First-principles data

Q: What does PET-OMat-S (machine-learned potential) give for NaC (space group Immm, orthorhombic)?
A: The energy relative to the I41/acd phase is -1.210 meV atom⁻¹.